DFT results

PtRhTe6 (platinum rhodium telluride) (space group R-3, #148) was studied in r2SCAN+rVV10, where its L* equals 83, its a* coordinate in CIELAB color space equals 1, its yellowness (b*) equals -1 and its chroma C* equals 1. intermetallic SrCaZnAl (space group Amm2, #38) was studied in DFT-r2SCAN, where its cell volume per atom equals 30.0 A^3/atom.